cubic ThP2O7: calculated and measured properties

Density: measured: 4.06 g/cm³ (α, cubic, powder) | calculated: r2SCAN meta-GGA 3.72 g/cm³